formula	symmetry	case	theory	result
In2AsP	P-4m2, No. 115	-	HSE	theoretical band gap 0.89 eV
Bi3SbTe6	P21/m	(10-2) surface	band alignment in G0W0 (on r²SCAN's bands)	ionisation energy by G0W0 5.67 eV; electron affinity by G0W0 at the most stable face 4.67 eV